With rev-vdW-DF2, we obtain for NH2NH on Rh(111) with 1.9 preadsorbed MeCp ligands per nm² (1.57 nm² cell) a sum of net atomic Bader charges over the adsorbate of -0.20 e, a ΔΦ (after minus before adsorption) of -0.35 eV and a largest harmonic frequency of the adsorbed species of 3359 cm^-1.
Calculations on Ir(100) with adsorbed CC(O)O with rev-vdW-DF2 yield a sum of net atomic Bader charges over the adsorbate of -0.87 e, a work function shift on adsorption at 1 adsorbate per 1.19 nm² of 0.68 eV and a largest harmonic frequency of the adsorbed species of 1722 cm^-1.
With rev-vdW-DF2, we obtain for atomic I adsorbed on Ru(0001) precovered with 6.9 CH3 per nm² (1.02 nm² cell) a sum of net atomic Bader charges over the adsorbate of -0.14 e, a ΔΦ (after minus before adsorption) of 0.32 eV and a largest harmonic frequency of the adsorbed species of 132 cm^-1.